Computed values

Formula  System  Method  Remark  Result
amorphous HfO2 with 6.7 OH per nm²  reaction O-H* + ZrCp(NMe2)3 → O-Zr(C5H5)(NMe2)2* + HNMe2 (ZrCp(NMe2)3 = (cyclopentadienyl)tris(dimethylamido)zirconium) at a full inhibitor layer of butanethiol (bound by BuSH + OH* → C4H9S* + H2O; 3.3 per nm²), less one molecule per cell,, 1.19 nm² cell, gas at 10 Pa  transition-state theory on rev-vdW-DF2//r2SCAN+rVV10  not checked against measurements; an unconfirmed saddle; one patch of a glass that a learned potential made; with estimated vibrations  Arrhenius activation energy of the reaction from the adsorbed state at 250 °C 0.41 eV; log10 of the surface reaction rate constant relative to the adsorbed state, k in s⁻¹, T = 250 °C 6.4; log10 of the backward rate constant (s⁻¹) at 250 °C 7.4; log10 of the probability of reaction per gas-surface collision at 250 °C -4.9
clean TiN(100)  reaction Hf(MeCp)2Me2 → Hf(MeCp)2Me* + Me* (Hf(MeCp)2Me2 = dimethylbis(methylcyclopentadienyl)hafnium), 1.78 nm² supercell, gas pressure 10 Pa  transition-state theory on optB88-vdW//r2SCAN+rVV10  r2SCAN+rVV10 missed its lab check on sticking probabilities; from a constrained structure, not a true saddle; its electronic state is in doubt; with estimated vibrations  log10 of the surface reaction rate constant relative to the adsorbed state, k in s⁻¹, T = 250 °C 1.0
methyl-functionalized amorphous SiO2 (model of SiOCH) with 2.8 Si-CH3/nm² and 1.4 OH/nm²  reaction O-H* + Co(iPr-amd)2 → O-Co(iPr-amd)* + HiPr-amd (Co(iPr-amd)2 = bis(N,N'-diisopropylacetamidinato)cobalt) at a full inhibitor layer of (dimethylamino)trimethylsilane (bound by SiMe3(NMe2) + H* → SiC3H9* + C2H7N; 0.7 per nm²), 1.45 nm² supercell, gas pressure 10 Pa  transition-state theory on optB88-vdW//r2SCAN+rVV10  not checked against measurements; its electronic state is in doubt; one patch of a glass that a learned potential made; the slab may have a lower form; with estimated vibrations  E_A (Arrhenius) for volatile product desorption at 250 °C 1.33 eV; log10(k_des/s⁻¹) of the gaseous product at 250 °C 6.7
clean ruthenium (0001) surface  reaction [C7H5O2]* + Ru(tmm)(CO)3 → [C7H5O2]Ru(tmm)(CO)2* + CO (Ru(tmm)(CO)3 = tricarbonyl(trimethylenemethane)ruthenium) at a full inhibitor layer of benzoic acid (bound by PhCOOH → C7H5O2* + ½ H2; 1.9 per nm²), 1.57 nm² supercell, gas pressure 10 Pa  transition-state theory on rev-vdW-DF2//r2SCAN+rVV10  not checked against measurements; an unconfirmed saddle; with estimated vibrations  log10 of the surface reaction rate constant relative to the adsorbed state, k in s⁻¹, T = 250 °C -4.6
clean copper (111) surface  reaction C4H9S* + H2 → Et2S + H* at a full inhibitor layer of diethyl sulfide (bound by Et2S → C4H9S* + ½ H2; 2.7 per nm²), 1.48 nm² supercell, gas pressure 10 Pa  transition-state theory on optB88-vdW//r2SCAN+rVV10  r2SCAN+rVV10 missed its lab check on layers' densities and losses; other bonds change too  lg(r_net / s⁻¹) per site, competing pathways excluded, T = 150 °C -5.2; lg(r_net / s⁻¹) per site, competing pathways excluded, T = 250 °C -3.6; lg(r_net / s⁻¹) per site, competing pathways excluded, T = 350 °C -2.5; lg(r_net / s⁻¹) per site, competing pathways excluded, T = 450 °C -1.7
amorphous Al2O3 with 7.2×10¹⁴ OH/cm²  reaction Si2H6 → SiH2(SiH3)* + H* (with one of the surface's OH pulled off it and onto the Si, so that the unit has no bond to the surface), 1.11 nm² supercell  r2SCAN+rVV10  this method missed its lab check on barriers; a lower path may exist; one patch of a glass that a learned potential made; the saddle may be that of another motion; the slab has a lower form  E_TS − E(separated reactants) 0.77 eV
clean tungsten (110) surface  reaction Ru(tmm)(CO)3 → C7H5O3Ru* + H* (by C-H scission; Ru(tmm)(CO)3 = tricarbonyl(trimethylenemethane)ruthenium) at a full inhibitor layer of aniline (bound by aniline → C6H6N* + ½ H2; 2.7 per nm²), less one molecule per cell,, 1.48 nm² supercell  r2SCAN+rVV10  -  interatomic distance between the reacting carbon and hydrogen atoms at the transition state 1.72 Å; interatomic distance between the reacting hydrogen and tungsten atoms at the transition state 1.77 Å; interatomic distance between the reacting carbon and tungsten atoms at the transition state 2.13 Å
a-Si3N4 surface bearing 4.3 NH2 groups and 4.3 NH groups per nm²  reaction [C8H17O3P]H* + HfCl4 → [C8H17O3P]HfCl3* + HCl at a full inhibitor layer of octylphosphonic acid (bound by OctPO3H2 + NH2* → PC8H18O3* + NH3; 4.3 per nm²), less one molecule per cell,, 1.16 nm² supercell, gas pressure 10 Pa  transition-state theory on HSE06-D3(BJ)//r2SCAN+rVV10  not checked against measurements; a chelated product may be lower; from a constrained structure, not a true saddle; its edge-sharing tetrahedra may be unusually reactive; one patch of a glass that a learned potential made; the reference layer relaxed to a lower form; the separated products may be too high; the slab has a lower form; the top may be a constrained point on the way into the layer; with estimated vibrations  lg(r_net / s⁻¹) per site, competing pathways excluded, T = 150 °C 1.5; lg(r_net / s⁻¹) per site, competing pathways excluded, T = 250 °C 1.1; lg(r_net / s⁻¹) per site, competing pathways excluded, T = 350 °C 0.9